First-principles data

At the r2SCAN+SOC level, a substitutional Y impurity at the Sr site (Y(Sr)) in ZnSrSb₂ (P4/nmm) (1 out of 8) (remark: doubtful: it includes the strain energy of another functional's geometry) shows a substitution energy E_sub of 0.26 eV.